Computed values

Within PBE0+SOC, trigonal F6NaRbZr (P312) is found to have a computed minimum direct band gap of 10.08 eV. Within optPBE-vdW, trigonal CaSn2 (P-3m1) (under uniaxial strain of +1.5% in the [11-20] direction) is found to have a lowest Γ-point phonon frequency excluding acoustic modes (imaginary reported as negative) of 123.8 1/cm. monoclinic Ag3Hg2 (C2/m) (fixed Au2Ag3 cell) was studied in DFT-r2SCAN, where its DOS near EF (about ±0.2 eV) equals 0.245 states/eV per atom. orthorhombic AsIn3Sb2 (Imm2) was studied in DFT-PBEsol, where its ΔEf equals -0.10 eV atom⁻¹. TiAl2Si2 (P-3m1) was studied in PET-MAD-S 1.6 (machine-learned potential), where its B0 equals 112 GPa. tetragonal GaPd2Ta (P4/mmm) was studied in WC, where its ΔEf equals -0.47 eV atom⁻¹. monoclinic Br2Fr2IK (C2/m) was studied in DFT-PBEsol, where its conduction-band effective mass equals 0.32 m_e. Within PET-OMat-S (machine-learned potential), In2GaNSb2 (P3m1) (+1.5% biaxial strain in the (11-20) plane) is found to have a V/N of 27.3 A^3/atom. Within DFT-HSE06, monoclinic Ga4PSb3 (Cm) is found to have a V/N of 26.6 A^3/atom. Within PET-OMAD-S (machine-learned potential), tetragonal RuTa3 (P4/mmm) is found to have a C44 of 83.48 GPa, a Poisson's ratio νH in the Hill approximation of 0.341, a polycrystalline longitudinal sound velocity of 4.436 km/s, a polycrystalline shear wave velocity of 2.182 km/s and a θD from elastic constants of 286.4 K. tetragonal Ga2LaPdSi (I4mm) was studied in DFT-PBEsol, where its DOS near EF (about ±0.2 eV) equals 0.328 states/eV per atom, its Voigt–Reuss–Hill shear modulus equals 46.51 GPa, its VRH Young's modulus equals 120.6 GPa, its C11 equals 143.4 GPa, its C12 equals 71.48 GPa and its C13 equals 77.92 GPa. Within MACE-MPA-0 (machine-learned potential), rhombohedral Hg4SSe3 (R3m) is found to have a V/N of 30.1 A^3/atom. Within PET-OMat-S (machine-learned potential), rhombohedral BeMg2Te5Zn2 (R3m) is found to have a ΔEf of -0.58 eV atom⁻¹. Rb2LiInBr2Cl4 (P-1) was studied in MACE-MPA-0 (machine-learned potential), where its B0 equals 9 GPa. Within DFT-PBEsol, monoclinic Hf3Pt2Ru2Sb4Ti (C2) is found to have a conduction-band effective mass of 0.57 m_e. MgYNi2P2 (P-3m1) was studied in DFT-r2SCAN, where its phonon-limited in-plane resistivity ρab at 300 K equals 11.88 μΩ·cm, its ρc (phonon-limited, 300 K) equals 113.9 μΩ·cm, its electron-phonon mass enhancement parameter λ equals 0.262 and its conduction-electron mean free path at 300 K equals 10.49 nm.